| Formula | Space group | System | Theory | Result |
|---|---|---|---|---|
| orthorhombic ordered Hf0.5Ti0.5B2 | Pmmm | - | optB88-vdW | density of states within about 0.2 eV of the Fermi level 0.124 states/eV per atom |
| hexagonal ordered Ti3In0.5Ga0.5 | P-6m2 | keeping the Ti6InBi lattice | DFT (PBEsol) | density of states within about 0.2 eV of the Fermi level 0.995 states/eV per atom |
| tetragonal CuIr2Rh | I-4m2 | keeping the Ir2RhPt lattice | HSEsol | density of states within about 0.2 eV of the Fermi level 0.759 states/eV per atom; mean Fermi velocity 4.774 10⁵ m/s |
| TiAgAl5 | P4/mmm | - | SCAN | density of states within about 0.2 eV of the Fermi level 0.381 states/eV per atom |